Simulation summary

Calculations on Sc2Co3Ir in R-3m with DFT (r2SCAN) yield a magnetic moment at the Sc site of -0.30 μ_B, a magnetic moment at the Co site of 1.74 μ_B and a magnetic moment at the Ir site of 0.23 μ_B. With DFT (r2SCAN), we obtain for Mg4PdAg in P4/mmm a ρλ product along the least favorable axis of 17.2 ×10⁻¹⁶ Ω m².